DFT results

Task: estimate the r²SCAN result for cubic LaPd3O4 (Pm-3n).
Answer: theoretical density 8.38 g/cm^3, energy relative to competing phases 31 meV/atom, cohesive energy of the solid 4.99 eV atom⁻¹ and DOS at EF 0.39 per eV per atom

In experiments on KNO3 (Pnma), the density is 2.109 g/cm³ (orthorhombic, 289 K) and the cohesive energy is 1804.1 kJ/mol, or 3.7396 eV per atom (298 K).
Q: What does GGA-PBE give for phase II nitrate of potash?
A: The theoretical density is 2.02 g/cm^3, the energy relative to competing phases is 14 meV/atom and the cohesive energy of the solid is 4.10 eV atom⁻¹.

Q: What does r2SCAN+rVV10 give for tetragonal CsAu4Sb2 (I4/mmm)?
A: The theoretical density is 8.86 g/cm^3, the energy relative to competing phases is 106 meV/atom, the cohesive energy of the solid is 3.23 eV atom⁻¹ and the DOS at EF is 0.29 per eV per atom.

Q: What does r2SCAN+U give for monoclinic BaFeSiO4 (P21)?
A: The net spin moment is 0.57 μB per atom.

Task: estimate the GGA-PBE result for orthorhombic Sc3Ni2Al3 (Cmcm).
Answer: net spin moment 0.00 μB per atom

Task: estimate the r²SCAN result for tetragonal Rb2CdSnO4 (I-4).
Answer: net spin moment 0.00 μB per atom

Q: What does GGA-PBE give for cubic Fe3Pd (Pm-3n)?
A: The maximum local moment m_max is 2.77 Bohr magnetons, the magnetisation μ0M is 1.91 T, the unsigned degree of spin polarisation at EF is 72 % and the energy of the lowest non-ferromagnetic order relative to the ferromagnetic state is 156 meV per magnetic atom.

Q: What does GGA-PBE give for Na2Sr3Si5 (Cmcm)?
A: The net spin moment is 0.00 μB per atom.

Task: estimate the r²SCAN result for monoclinic NaMn2O4 (C2/c).
Answer: V/N 11.0 Å^3/atom

Task: estimate the r²SCAN result for cubic Lu2Rh2O7 (Fd-3m).
Answer: maximum local moment m_max 0.55 Bohr magnetons, magnetisation μ0M 0.19 T, unsigned degree of spin polarisation at EF 100 % and energy of the lowest non-ferromagnetic order relative to the ferromagnetic state 21 meV per magnetic atom

Task: estimate the HSE result for Ba2HgWO6 (I4/m).
Answer: calculated direct band gap 3.77 eV, theoretical density 8.38 g/cm^3 and energy relative to competing phases 79 meV/atom

Q: What does G0W0 from r2SCAN give for monoclinic potassium metazirconate (C2/m) (start: r²SCAN)?
A: The minimum direct gap from r²SCAN-based G₀W₀ is 6.49 eV and the energy of the minimum direct gap above Eg in r²SCAN-based G₀W₀ is 0.00 eV.

Q: What does r²SCAN give for hexagonal Fr2GeH6 (P63mc)?
A: The net spin moment is 0.00 μB per atom.

Task: estimate the HSEsol result for orthorhombic Li5Te2Cl (Imm2).
Answer: ΔEf -1.30 eV atom⁻¹

Task: estimate the GGA-PBE result for half-Heusler LiMgBi (F-43m).
Answer: ΔEf -0.43 eV atom⁻¹

Task: estimate the r²SCAN result for GdThSi4 (P6/mmm).
Answer: ΔEf -0.59 eV atom⁻¹

Q: What does r²SCAN give for LuPt2Si2 (Cmme)?
A: The modulus of elasticity in shear is 41.8 GPa and the modulus of elasticity is 116 GPa.

Q: What does r2SCAN+U give for monoclinic MnVO4 (P21/c)?
A: The ΔEf is -2.17 eV atom⁻¹.

Q: What does r²SCAN give for orthorhombic SiO2N (Fdd2)?
A: The net spin moment is 0.00 μB per atom.

Task: estimate the a learned potential, Reuss's bound at 300 K, on a structure that the potential relaxed and DFT didn't result for B2 HfOs.
Answer: Reuss bulk modulus at room temperature from a machine-learning interatomic potential 229.9 GPa

Task: estimate the r2SCAN+rVV10 result for CsNaIn2Te4 (I422).
Answer: net spin moment 0.00 μB per atom

Task: estimate the r2SCAN+D4 result for trigonal Ge5Sb2Te5 (P3m1).
Answer: V/N 28.5 Å^3/atom

Q: What does r²SCAN give for orthorhombic LuCuMg3S5 (Cmcm)?
A: The calculated direct band gap is 2.21 eV.

Q: What does r²SCAN give for CsNaCr2As2 (P4/nmm) (remark: the magnetic order is undecided)?
A: The maximum local moment m_max is 3.53 Bohr magnetons, the magnetisation μ0M is 0.51 T, the unsigned degree of spin polarisation at EF is 98 % and the energy of the lowest non-ferromagnetic order relative to the ferromagnetic state is 0.0 meV per magnetic atom.